Computed values

Ba2AgAu7 (space group P-4m2) by r2SCAN → plasma frequency 3.69 eV, √⟨v_F²⟩ 7.43 ×10⁵ m/s, figure of merit ρ<sub>0λ</sub> 28.3 ×10⁻¹⁶ Ω m², plasma frequency along the direction where it is lowest 2.69 eV, Drude plasma energy (maximum over directions) 4.10 eV, product of resistivity and electron mean free path along the most favourable axis 23.6 ×10⁻¹⁶ Ω m²
Li2 O6 Pu1 Sr1 (space group R-3) by r2SCAN shifted to the HSE06 gap with spin–orbit coupling → ordinary refractive index at 589 nm 2.94, index of refraction along c at a wavelength of 589 nm 2.19
Lu2 Ni1 Sn6 (space group Cmmm) by r2SCAN → rigidity modulus 43.9 GPa, modulus of elasticity 109 GPa, Poisson coefficient 0.24, ρ 8.86 g/cm^3, bulk modulus of elasticity 70.5 GPa, universal anisotropy 0.19
Ag1 Cs1 Pa1 Te4 (space group P2<sub>1</sub>/m) by r2SCAN+rVV10 → DOS at E<sub>F</sub> with SOC 0.33 per eV per atom